Relaxed structures from a DFT study of these cases:
- a Ga dangling bond (backed by three N) with added SH near the interface of SiO2 on the polar faces of Al0.25Ga0.75N
- a Ga dangling bond (backed by three N) near the interface of SiO2 on the polar faces of Al0.25Ga0.75N

They can include metastable forms and reference structures, such as a clean host or a free molecule. Learned potentials proposed many of the starting structures, and made any amorphous part.

A periodic cell (Al20Ga59H6N75O73SSi33, charge +3, net moment 1 μB), relaxed in r2SCAN:
267
Lattice="11.4786 0 0 -0.4415 11.4701 0 0.8757 -0.6175 24.9292" pbc="T T T"
N 2.311 8.822 0.423
N 8.518 7.182 0.513
N 4.627 11.057 0.564
N 9.429 4.159 0.69
N 3.332 5.701 0.726
N 0.19 6.426 0.692
N 5.431 7.936 0.671
N 7.233 1.914 0.835
N 1.054 3.374 0.847
N 6.293 4.955 0.783
N 7.78 10.323 0.835
N 1.869 0.387 0.867
N 10.371 1.119 0.924
N 4.149 2.686 0.897
N 10.752 9.543 0.851
Ga 10.325 7.695 1.239
Ga 4.097 9.301 1.21
Ga 6.795 0.091 1.332
Ga 3.743 0.838 1.282
Ga 11.187 4.685 1.344
Ga 8.095 5.42 1.312
Ga 1.941 7.016 1.262
Ga 7.231 8.52 1.316
Al 1.053 10.038 1.28
Ga 9.023 2.388 1.401
Ga 5.923 3.184 1.449
Ga 2.804 3.952 1.425
Al 5.032 6.2 1.413
Al 9.485 10.841 1.43
Al 0.592 1.641 1.454
N 10.295 7.698 3.216
N 4.124 9.213 3.211
N 1.118 9.957 3.195
N 6.785 0.081 3.282
N 3.742 0.844 3.256
N 0.637 1.63 3.317
N 8.985 2.396 3.345
N 11.193 4.675 3.288
N 8.062 5.44 3.271
N 5.025 6.214 3.297
N 1.995 6.992 3.25
N 7.174 8.473 3.261
N 9.452 10.777 3.304
N 5.924 3.203 3.374
N 2.832 3.979 3.355
Ga 1.968 0.308 3.849
Ga 10.333 1.105 3.914
Ga 7.216 1.862 3.948
Ga 4.146 2.635 3.929
Ga 1.054 3.418 3.938
Ga 9.419 4.193 3.929
Al 6.337 4.962 3.924
Al 3.28 5.73 3.912
Ga 0.188 6.465 3.874
Ga 8.534 7.219 3.904
Al 5.441 7.983 3.879
Al 2.403 8.738 3.876
Ga 10.795 9.484 3.851
Ga 7.669 10.267 3.909
Ga 4.586 11.009 3.902
N 1.961 0.311 5.793
N 6.343 4.952 5.823
N 3.254 5.728 5.821
N 5.435 8.008 5.793
N 2.429 8.704 5.807
N 10.783 9.487 5.8
N 10.328 1.091 5.851
N 7.199 1.813 5.89
N 4.138 2.623 5.876
N 1.019 3.427 5.875
N 9.46 4.198 5.876
N 0.207 6.426 5.855
N 8.534 7.23 5.859
N 7.632 10.292 5.87
N 4.615 10.985 5.871
Ga 0.638 1.593 6.42
Ga 8.986 2.379 6.431
Ga 2.809 3.929 6.448
Al 11.201 4.673 6.448
Al 1.948 6.952 6.424
Ga 10.32 7.715 6.446
Ga 1.075 10 6.415
Ga 9.439 10.757 6.433
Al 6.772 0.063 6.487
Ga 3.717 0.81 6.462
Ga 5.919 3.164 6.483
Ga 8.096 5.445 6.518
Ga 5.031 6.229 6.503
Ga 7.191 8.497 6.507
Al 4.161 9.239 6.455
N 11.196 4.627 8.35
N 1.95 6.905 8.344
N 6.772 0.069 8.4
N 3.685 0.842 8.419
N 0.676 1.539 8.356
N 8.98 2.366 8.35
N 5.899 3.195 8.44
N 2.842 3.872 8.406
N 10.294 7.721 8.396
N 4.205 9.211 8.375
N 1.085 10.039 8.367
N 9.455 10.741 8.375
N 8.056 5.422 8.483
N 5.08 6.221 8.518
N 7.156 8.471 8.485
Ga 10.341 1.095 8.905
Al 4.162 2.61 8.924
Ga 0.133 6.424 8.936
Ga 2.405 8.727 8.889
Al 1.957 0.308 8.999
Ga 7.231 1.866 9.028
Ga 1.049 3.325 8.97
Ga 9.422 4.125 9.014
Ga 3.306 5.639 9.024
Ga 10.807 9.49 9.02
Ga 7.688 10.272 9.043
Al 6.341 4.92 9.136
Ga 8.532 7.226 9.105
Ga 4.563 11.022 9.07
Al 5.443 7.99 9.168
N 10.33 1.157 10.782
N 4.166 2.645 10.764
N 2.392 8.615 10.81
N 1.925 0.272 10.907
N 0.164 6.423 10.893
N 7.292 1.863 10.976
N 0.984 3.247 10.96
N 9.441 4.062 10.958
N 10.851 9.488 10.993
N 7.764 10.303 10.991
N 6.347 4.908 11.105
N 3.225 5.636 11.101
N 8.54 7.241 11.053
N 4.505 11.016 11.081
Al 1.901 6.901 11.155
N 5.368 8.062 11.163
Ga 11.205 4.623 11.435
Ga 2.798 3.779 11.479
Ga 1.18 9.953 11.546
Ga 9.585 10.857 11.461
Ga 6.781 0.095 11.599
Ga 3.671 0.963 11.58
Al 0.537 1.383 11.618
Al 9.046 2.294 11.574
Ga 5.881 3.054 11.595
Ga 8.171 5.403 11.641
Ga 10.329 7.729 11.726
Al 3.934 9.296 11.665
Ga 5.028 6.205 11.837
Ga 7.236 8.55 11.752
O 11.273 0.236 12.955
O 5.319 2.124 13.117
O 2.579 9.615 13.066
S 2.3 2.257 13.192
H 10.58 7.801 13.241
O 9.339 1.947 13.258
O 11.513 5.084 13.34
O 8.863 5.348 13.321
O 6.912 -0.155 13.36
O 7.486 8.891 13.531
O 5.074 6.081 13.661
H 0.701 4.571 13.833
Si 10.182 0.832 14.074
Si 10.092 5.261 14.297
Si 7.362 10.328 14.272
O 8.843 11.011 14.489
Si 5.374 2.42 14.706
Si 2.937 9.385 14.687
O 6.517 3.569 14.849
O 3.615 7.927 14.752
O 4.01 10.559 14.869
Si 4.29 6.476 15.017
O 3.863 2.918 15.144
O 10.225 3.939 15.174
O 3.037 5.41 15.201
O 10.991 1.471 15.328
O 10.227 6.548 15.261
O 5.739 1.186 15.676
O 1.249 3.478 15.672
O 6.532 10.272 15.665
O 1.758 9.467 15.774
Si 2.809 3.94 15.852
O 7.914 5.596 15.94
Si 5.139 11.06 15.913
Si 11.204 2.945 15.982
Si 7.25 4.11 16.18
O 5.167 6.541 16.408
Si 9.043 6.719 16.365
O 8.638 8.29 16.48
O 10.866 9.717 16.657
O 8.269 3 16.753
Si 0.903 9.411 17.16
O 6.081 4.277 17.289
Si 9.417 9.448 17.334
O 3.122 3.936 17.401
O 4.576 10.688 17.371
O 10.744 2.989 17.536
O 8.533 10.784 17.577
Si 5.693 5.774 17.775
O 9.58 6.272 17.82
O 1.011 7.965 17.919
Si 9.194 2.947 18.094
O 1.398 10.554 18.218
O 7.035 6.304 18.561
Si 3.18 4.714 18.805
O 4.487 5.677 18.841
O 9.775 8.927 18.832
Si 5.272 -0.33 18.901
Si 8.412 0.072 18.921
O 8.956 1.587 18.902
O 6.822 0.057 19.017
O 1.873 5.639 18.961
Si 8.546 5.795 18.981
O 4.427 1.034 19.149
O 8.744 4.183 19.052
Si 1.391 7.147 19.284
Si 1.585 -0.339 19.727
O 1.952 1.233 19.858
O 3.297 3.507 19.856
O 4.423 9.887 19.863
O 2.621 7.919 19.991
Si 3.414 1.915 20.057
O 11.088 10.889 20.134
Si 9.853 9.855 20.167
O 8.527 10.763 20.235
O 11.624 6.962 20.317
O 8.98 6.453 20.382
Si 3.226 9.216 20.729
O 2.069 10.354 20.814
Si 10.239 7.169 21.106
O 9.993 8.754 21.326
O 4.03 1.829 21.551
O 5.883 -0.183 22.04
O 3.617 8.768 22.26
Si 5.046 1.092 22.506
O 10.214 6.528 22.633
O 6.112 8.624 23.118
O 6.265 1.972 23.18
O 1.631 7.233 23.186
O 5.434 4.039 23.316
O 8.911 4.202 23.341
O 11.573 4.207 23.274
O 10.164 1.91 23.408
O 2.821 4.604 23.352
O 7.435 6.213 23.414
O 1.528 0.864 23.5
O 4.778 6.488 23.467
Si 2.673 8.378 23.541
Ga 6.001 10.364 23.516
O 8.185 -0.573 23.555
O 8.665 8.307 23.579
O 10.322 10.328 23.61
O 4.106 0.465 23.702
Ga 1.26 5.516 23.668
Si 9.031 6.749 23.71
O 1.87 9.801 23.701
Si 10.276 3.455 23.805
Ga 7.172 4.209 23.775
Si 6.164 7.244 23.833
Ga 11.257 0.576 23.869
Si 4.253 4.998 23.87
Si 2.644 -0.124 24.043
Si 8.848 9.846 23.992
H 8.124 1.268 24.74
H 5.106 2.128 24.813
H 1.953 2.748 24.75
H 11.575 9.021 24.76

A periodic cell (Al20Ga59H6N75O73SSi33, charge +2, net moment 2 μB), relaxed in r2SCAN:
267
Lattice="11.4786 0 0 -0.4415 11.4701 0 0.8757 -0.6175 24.9292" pbc="T T T"
N 2.31 8.816 0.417
N 8.519 7.178 0.508
N 4.628 11.051 0.561
N 9.429 4.153 0.681
N 3.334 5.693 0.721
N 0.19 6.419 0.688
N 5.432 7.931 0.667
N 7.234 1.908 0.828
N 1.054 3.366 0.842
N 6.295 4.95 0.778
N 10.753 9.538 0.846
N 7.783 10.319 0.828
N 1.869 0.38 0.861
N 10.372 1.113 0.917
N 4.15 2.679 0.889
Ga 10.327 7.689 1.242
Ga 4.098 9.295 1.213
Ga 6.797 0.087 1.335
Ga 3.744 0.832 1.285
Ga 11.187 4.677 1.345
Ga 8.097 5.414 1.313
Ga 1.941 7.009 1.263
Ga 7.232 8.517 1.319
Al 1.053 10.031 1.284
Ga 9.024 2.382 1.402
Ga 5.924 3.178 1.448
Ga 2.805 3.944 1.426
Al 5.033 6.194 1.413
Al 9.486 10.835 1.433
Al 0.592 1.633 1.454
N 1.996 6.986 3.245
N 10.296 7.692 3.212
N 4.124 9.207 3.207
N 1.119 9.95 3.191
N 6.787 0.076 3.278
N 3.743 0.838 3.252
N 0.638 1.622 3.313
N 8.987 2.39 3.339
N 11.193 4.667 3.283
N 8.062 5.435 3.265
N 5.026 6.209 3.292
N 7.175 8.468 3.256
N 9.454 10.771 3.3
N 5.925 3.199 3.367
N 2.832 3.973 3.35
Ga 1.968 0.303 3.852
Ga 10.333 1.099 3.919
Ga 4.148 2.63 3.931
Ga 1.054 3.411 3.94
Ga 9.418 4.187 3.932
Al 6.339 4.956 3.925
Al 3.281 5.723 3.912
Ga 0.187 6.457 3.877
Ga 8.534 7.213 3.906
Al 5.443 7.978 3.88
Al 2.404 8.732 3.878
Ga 10.793 9.479 3.855
Ga 7.67 10.263 3.915
Ga 4.589 11.006 3.905
Ga 7.218 1.859 3.95
N 1.964 0.303 5.79
N 10.33 1.083 5.849
N 6.346 4.946 5.818
N 3.257 5.722 5.815
N 5.438 8.003 5.788
N 2.432 8.696 5.802
N 10.785 9.479 5.797
N 7.202 1.807 5.885
N 4.141 2.616 5.872
N 1.021 3.418 5.871
N 9.462 4.19 5.873
N 0.21 6.417 5.851
N 8.536 7.223 5.854
N 7.633 10.287 5.868
N 4.619 10.979 5.867
Ga 0.639 1.582 6.422
Ga 8.989 2.37 6.436
Ga 2.812 3.921 6.445
Al 11.203 4.663 6.447
Al 1.95 6.944 6.422
Ga 10.322 7.707 6.448
Ga 1.075 9.992 6.416
Ga 9.442 10.75 6.438
Al 6.778 0.058 6.491
Ga 3.719 0.802 6.464
Ga 5.924 3.156 6.486
Ga 8.1 5.438 6.521
Ga 5.035 6.223 6.503
Ga 7.196 8.492 6.511
Al 4.165 9.233 6.455
N 8.982 2.357 8.35
N 11.198 4.617 8.346
N 1.951 6.899 8.337
N 6.773 0.067 8.396
N 3.684 0.837 8.417
N 0.678 1.528 8.354
N 5.899 3.192 8.437
N 2.845 3.866 8.399
N 10.295 7.71 8.393
N 4.208 9.207 8.369
N 1.085 10.031 8.364
N 9.457 10.733 8.375
N 8.058 5.414 8.481
N 5.083 6.217 8.511
N 7.159 8.464 8.48
Ga 10.337 1.088 8.91
Al 4.165 2.606 8.919
Ga 0.132 6.416 8.934
Ga 2.408 8.722 8.882
Al 1.959 0.299 9.001
Ga 7.232 1.86 9.035
Ga 1.052 3.315 8.959
Ga 9.419 4.114 9.014
Ga 3.31 5.636 9.017
Ga 10.803 9.482 9.018
Ga 7.685 10.265 9.046
Al 6.342 4.914 9.135
Ga 8.528 7.218 9.107
Ga 4.569 11.02 9.072
Al 5.449 7.988 9.164
N 10.338 1.143 10.786
N 4.166 2.643 10.756
N 2.396 8.61 10.801
N 1.932 0.26 10.908
N 0.988 3.239 10.947
N 0.172 6.41 10.888
N 7.294 1.862 10.983
N 9.444 4.052 10.956
N 10.853 9.474 10.991
N 7.761 10.295 10.985
N 6.347 4.904 11.103
N 3.231 5.636 11.088
Al 1.906 6.896 11.144
N 8.543 7.223 11.054
N 4.506 11.015 11.08
N 5.371 8.058 11.156
Ga 11.206 4.612 11.424
Ga 9.582 10.843 11.449
Ga 2.806 3.783 11.459
Ga 1.179 9.94 11.533
Ga 6.8 0.083 11.606
Ga 3.674 0.966 11.575
Al 0.54 1.363 11.624
Al 9.052 2.283 11.569
Ga 5.886 3.044 11.589
Ga 8.18 5.393 11.634
Ga 10.33 7.716 11.72
Ga 7.253 8.55 11.746
Al 3.942 9.291 11.651
Ga 5.037 6.204 11.826
O 11.281 0.216 12.963
O 5.275 2.121 13.107
O 2.58 9.585 13.064
S 2.228 2.318 13.173
H 10.599 7.768 13.232
O 9.353 1.941 13.256
O 11.505 5.058 13.335
O 8.849 5.312 13.329
O 6.904 -0.141 13.372
O 7.498 8.866 13.531
O 5.048 6.07 13.657
H 0.692 4.529 13.81
Si 10.181 0.812 14.069
Si 7.351 10.312 14.242
Si 10.087 5.235 14.29
O 8.836 10.996 14.485
Si 5.356 2.397 14.696
Si 2.93 9.367 14.681
O 6.502 3.547 14.845
O 3.6 7.909 14.785
O 3.999 10.544 14.867
Si 4.276 6.455 15.018
O 3.857 2.895 15.162
O 10.226 3.925 15.187
O 3.025 5.389 15.215
O 10.981 1.449 15.336
O 10.216 6.525 15.256
O 5.731 1.169 15.672
O 1.244 3.45 15.713
O 6.53 10.244 15.652
O 1.743 9.459 15.765
Si 2.806 3.914 15.86
O 7.899 5.574 15.944
Si 5.144 11.041 15.893
Si 11.197 2.92 15.989
Si 7.236 4.085 16.174
O 5.159 6.514 16.41
Si 9.032 6.695 16.356
O 8.627 8.265 16.482
O 10.852 9.703 16.657
O 8.257 2.979 16.752
Si 0.892 9.399 17.149
O 6.076 4.253 17.295
Si 9.401 9.429 17.327
O 3.129 3.917 17.411
O 4.582 10.671 17.359
O 10.731 2.963 17.544
O 8.517 10.765 17.578
Si 5.688 5.751 17.774
O 9.572 6.249 17.813
O 1.004 7.955 17.915
Si 9.18 2.927 18.091
O 1.388 10.541 18.211
O 7.028 6.286 18.563
Si 3.178 4.7 18.807
O 9.761 8.91 18.827
Si 5.26 -0.341 18.884
Si 8.397 0.054 18.92
O 8.94 1.569 18.906
O 4.488 5.659 18.85
O 6.808 0.046 19.025
O 1.871 5.628 18.958
Si 8.54 5.776 18.975
O 4.413 1.025 19.129
O 8.733 4.163 19.053
Si 1.385 7.134 19.276
Si 1.573 -0.353 19.717
O 1.942 1.219 19.852
O 3.285 3.495 19.864
O 4.406 9.883 19.854
Si 3.404 1.901 20.047
O 2.615 7.906 19.986
O 11.074 10.878 20.121
Si 9.842 9.839 20.159
O 8.514 10.744 20.234
O 11.619 6.947 20.311
O 8.977 6.436 20.376
Si 3.215 9.207 20.724
O 2.051 10.337 20.807
Si 10.234 7.155 21.099
O 9.991 8.74 21.318
O 4.025 1.802 21.538
O 5.883 -0.201 22.037
O 3.612 8.76 22.253
Si 5.043 1.075 22.497
O 10.209 6.52 22.628
O 6.11 8.617 23.114
O 6.262 1.961 23.162
O 1.632 7.225 23.181
O 5.437 4.032 23.311
O 8.908 4.186 23.329
O 11.57 4.206 23.264
O 2.823 4.598 23.345
O 10.173 1.904 23.395
O 7.437 6.209 23.41
O 8.185 -0.578 23.546
O 1.53 0.856 23.49
O 4.781 6.48 23.462
Si 2.671 8.371 23.54
Ga 6.002 10.356 23.521
O 8.666 8.306 23.571
O 10.32 10.325 23.595
O 4.105 0.454 23.695
Ga 1.261 5.509 23.669
Si 9.031 6.75 23.71
O 1.868 9.795 23.692
Si 10.277 3.448 23.799
Ga 7.174 4.206 23.775
Si 6.165 7.238 23.833
Ga 11.259 0.57 23.869
Si 4.255 4.991 23.868
Si 2.643 -0.132 24.04
Si 8.85 9.844 23.988
H 8.124 1.261 24.733
H 1.953 2.739 24.746
H 5.105 2.122 24.805
H 11.576 9.015 24.755

A periodic cell (Al20Ga59H6N75O73SSi33), relaxed in r2SCAN:
267
Lattice="11.4786 0 0 -0.4415 11.4701 0 0.8757 -0.6175 24.9292" pbc="T T T"
N 2.272 8.828 0.433
N 8.463 7.173 0.497
N 4.598 11.043 0.556
N 9.373 4.147 0.657
N 6.217 4.884 0.726
N 3.276 5.707 0.688
N 0.133 6.433 0.674
N 5.4 7.922 0.659
N 7.193 1.892 0.843
N 1.007 3.381 0.822
N 10.72 9.544 0.826
N 7.752 10.315 0.816
N 1.838 0.392 0.863
N 10.344 1.123 0.909
N 4.104 2.687 0.936
Ga 8.003 5.394 1.241
Ga 1.895 7.014 1.241
Ga 10.265 7.695 1.219
Ga 4.07 9.285 1.197
Ga 6.761 0.072 1.325
Ga 3.717 0.832 1.272
Ga 11.126 4.685 1.309
Ga 7.187 8.51 1.298
Al 1.017 10.043 1.269
Al 0.563 1.645 1.44
Ga 8.979 2.381 1.379
Ga 2.759 3.966 1.399
Al 4.995 6.165 1.356
Al 9.454 10.841 1.409
Ga 5.882 3.159 1.482
N 3.702 0.835 3.249
N 8.001 5.432 3.223
N 1.947 6.988 3.228
N 10.243 7.698 3.193
N 7.126 8.47 3.241
N 4.08 9.204 3.198
N 1.071 9.954 3.18
N 6.743 0.071 3.272
N 0.597 1.631 3.3
N 8.937 2.391 3.32
N 2.782 3.982 3.333
N 11.138 4.673 3.254
N 4.98 6.202 3.258
N 9.41 10.776 3.279
N 5.881 3.191 3.392
Ga 1.926 0.306 3.834
Ga 0.139 6.461 3.846
Ga 10.745 9.482 3.833
Ga 10.287 1.108 3.889
Ga 7.175 1.852 3.946
Ga 4.093 2.632 3.918
Ga 1.005 3.426 3.915
Ga 9.359 4.194 3.896
Al 6.288 4.958 3.908
Al 3.237 5.727 3.888
Ga 8.479 7.204 3.872
Al 5.395 7.969 3.856
Al 2.358 8.732 3.857
Ga 7.625 10.26 3.895
Ga 4.545 11 3.892
N 1.914 0.305 5.773
N 10.277 1.093 5.816
N 0.969 3.433 5.844
N 9.405 4.197 5.841
N 6.29 4.95 5.806
N 3.209 5.725 5.793
N 0.162 6.424 5.82
N 8.48 7.221 5.823
N 5.386 7.998 5.772
N 2.384 8.696 5.784
N 10.729 9.483 5.777
N 7.58 10.288 5.848
N 7.152 1.807 5.88
N 4.087 2.62 5.857
N 4.571 10.976 5.855
Ga 3.675 0.806 6.444
Ga 0.586 1.597 6.387
Ga 8.94 2.378 6.417
Ga 2.762 3.927 6.436
Al 11.146 4.674 6.419
Al 1.903 6.942 6.404
Ga 10.265 7.702 6.41
Al 4.117 9.232 6.441
Ga 1.026 9.989 6.386
Ga 9.385 10.765 6.405
Al 6.725 0.058 6.482
Ga 5.869 3.159 6.476
Ga 8.045 5.44 6.502
Ga 4.978 6.221 6.501
Ga 7.145 8.491 6.489
N 0.625 1.55 8.305
N 8.934 2.367 8.33
N 11.133 4.641 8.305
N 1.907 6.896 8.321
N 1.027 10.021 8.334
N 9.389 10.76 8.337
N 6.712 0.069 8.384
N 3.639 0.84 8.388
N 5.846 3.194 8.429
N 2.798 3.869 8.38
N 10.231 7.702 8.351
N 4.156 9.206 8.358
N 7.998 5.418 8.462
N 5.021 6.214 8.512
N 7.107 8.469 8.459
Al 1.901 0.317 8.927
Ga 10.302 1.109 8.898
Al 4.109 2.607 8.927
Ga 0.99 3.342 8.947
Ga 0.085 6.428 8.913
Ga 2.362 8.711 8.866
Ga 10.709 9.483 8.934
Ga 7.185 1.863 9.021
Ga 9.368 4.126 8.995
Ga 7.628 10.275 9.031
Al 6.289 4.917 9.133
Ga 3.25 5.618 9.052
Ga 8.47 7.217 9.09
Ga 4.507 11.021 9.081
Al 5.4 7.985 9.158
N 1.863 0.251 10.802
N 10.328 1.175 10.77
N 4.122 2.619 10.759
N 2.334 8.622 10.808
N 0.93 3.276 10.873
N 9.393 4.068 10.94
N 11.6 6.435 10.866
N 10.73 9.465 10.891
N 7.263 1.865 10.961
N 8.489 7.224 11.038
N 7.711 10.311 10.966
N 6.306 4.912 11.103
N 3.166 5.606 11.132
N 5.338 8.044 11.132
N 4.45 11 11.082
Al 1.858 6.894 11.194
Ga 1.04 9.95 11.246
Ga 11.174 4.619 11.369
Ga 9.538 10.883 11.426
Al 9.026 2.291 11.549
Ga 2.71 3.671 11.545
Ga 6.742 0.095 11.595
Ga 3.584 0.934 11.594
Al 0.573 1.419 11.637
Ga 5.842 3.046 11.57
Ga 8.142 5.398 11.64
Ga 10.272 7.724 11.687
Ga 7.211 8.563 11.732
Al 3.922 9.256 11.698
Ga 4.979 6.198 11.833
O 11.198 0.151 12.912
O 5.373 2.209 13.142
S 2.261 2.034 13.201
O 9.344 1.954 13.24
H 10.562 7.824 13.193
O 2.916 9.251 13.193
O 11.546 5.072 13.295
O 8.896 5.361 13.317
O 6.881 -0.137 13.36
O 7.504 8.893 13.514
O 5.024 6.168 13.673
H 0.724 4.53 13.769
Si 10.17 0.812 14.042
Si 7.336 10.333 14.238
Si 10.142 5.248 14.268
O 8.802 11.038 14.525
Si 5.464 2.478 14.718
Si 3.116 9.317 14.813
O 6.667 3.574 14.876
O 3.96 10.67 14.998
Si 4.402 6.469 15.131
O 4.042 3.072 15.222
O 10.299 3.93 15.156
O 3.917 7.998 15.247
O 11.041 1.458 15.263
O 3.081 5.488 15.323
O 10.306 6.523 15.253
O 1.331 3.489 15.623
O 6.526 10.257 15.649
O 5.829 1.236 15.692
O 1.811 9.384 15.784
Si 5.627 -0.349 15.942
Si 11.302 2.92 15.92
Si 2.884 3.967 15.871
O 8.052 5.517 16.021
Si 7.394 4.023 16.23
O 5.387 6.322 16.436
Si 9.159 6.671 16.393
O 8.726 8.234 16.52
O 10.937 9.705 16.703
O 8.426 2.901 16.761
Si 0.987 9.399 17.178
O 3.106 3.887 17.445
O 6.273 4.118 17.404
Si 9.488 9.405 17.365
O 4.712 10.763 17.439
O 10.896 2.932 17.498
O 8.574 10.721 17.62
Si 5.842 5.619 17.837
O 9.722 6.244 17.846
O 1.072 7.978 17.999
Si 9.363 2.876 18.088
O 1.494 10.572 18.212
O 7.166 6.194 18.624
Si 3.247 4.669 18.831
O 9.134 1.527 18.923
O 4.598 5.574 18.86
O 9.853 8.888 18.864
Si 5.389 -0.322 18.98
Si 8.52 0.037 18.973
O 1.97 5.636 18.992
Si 8.697 5.727 18.999
O 6.938 0.078 19.131
O 8.936 4.119 19.05
O 4.534 1.025 19.266
Si 1.485 7.133 19.335
Si 1.696 -0.347 19.735
O 3.35 3.49 19.909
O 4.529 9.842 19.866
O 2.073 1.213 19.957
O 2.736 7.888 20.017
O 11.194 10.865 20.125
Si 3.533 1.915 20.178
Si 9.97 9.818 20.191
O 8.644 10.726 20.282
O 9.107 6.405 20.393
O 11.738 6.91 20.392
Si 3.332 9.198 20.75
O 2.161 10.315 20.805
Si 10.336 7.128 21.155
O 10.132 8.721 21.347
O 4.205 1.929 21.644
O 5.787 -0.21 22.06
O 3.663 8.748 22.284
Si 5.205 1.164 22.631
O 10.211 6.493 22.675
O 6.167 8.631 23.117
O 5.358 4.216 23.183
O 1.585 7.288 23.195
O 8.771 4.097 23.341
O 11.488 4.232 23.259
O 2.747 4.695 23.311
O 6.399 1.947 23.404
O 10.173 1.899 23.355
O 7.412 6.255 23.379
O 8.181 -0.563 23.539
O 1.541 0.871 23.479
O 4.671 6.618 23.51
O 8.73 8.331 23.539
Si 2.686 8.382 23.549
Ga 5.995 10.366 23.488
Ga 1.175 5.557 23.649
O 10.317 10.35 23.601
Ga 7.009 3.729 23.713
Si 8.964 6.752 23.692
O 1.928 9.837 23.675
O 4.129 0.563 23.77
Si 10.194 3.446 23.768
Si 4.197 5.079 23.812
Si 6.149 7.233 23.808
Ga 11.268 0.59 23.859
Si 2.681 -0.088 24.035
Si 8.842 9.858 23.976
H 8.026 1.248 24.747
H 1.912 2.749 24.726
H 11.548 9.019 24.734
H 5.096 2.125 24.855
